DFT results

We ran r2SCAN on Li2 Sn1 Zn1 in No. 216 and found that its mass density is 4.87 g/cm³, its energy relative to competing phases is -19 meV per atom, its cohesive energy Ec is 2.33 eV atom⁻¹ and its density of states at the Fermi energy is 0.02 per eV per atom.
When Cu6 Fe1 O8 in No. 225 is calculated with r2SCAN, the mass density is 5.10 g/cm³, the energy relative to competing phases is 50 meV per atom, the cohesive energy Ec is 4.23 eV atom⁻¹ and the density of states at the Fermi energy is 0.07 per eV per atom.
We ran r2SCAN on Al6 Mo1 Pt1 in No. 129 and found that its mass density is 4.86 g/cm³, its energy relative to competing phases is 185 meV per atom, its cohesive energy Ec is 4.47 eV atom⁻¹ and its density of states at the Fermi energy is 0.10 per eV per atom.
When ordered Hf0.5Zr0.5Si2 in No. 38 is calculated with r2SCAN, the mass density is 6.42 g/cm³, the energy relative to competing phases is 4 meV per atom, the cohesive energy Ec is 5.73 eV atom⁻¹ and the density of states at the Fermi energy is 0.21 per eV per atom.
We ran r2SCAN on SrPdIn2 in Cmcm and found that its mass density is 7.12 g/cm³, its cohesive energy Ec is 3.37 eV atom⁻¹ and its density of states at the Fermi energy is 0.40 per eV per atom.
When H3 I1 O2 in No. 4 is calculated with r2SCAN+D4, the mass density is 2.99 g/cm³ and the energy relative to competing phases is 60 meV per atom.
When Al2 Ra1 Te4 in No. 66 is calculated with r2SCAN, the mass density is 4.96 g/cm³, the energy relative to competing phases is -66 meV per atom and the cohesive energy Ec is 3.60 eV atom⁻¹.
When Fe1 O2 Tl1 in No. 46 is calculated with r2SCAN+U, the mass density is 7.47 g/cm³.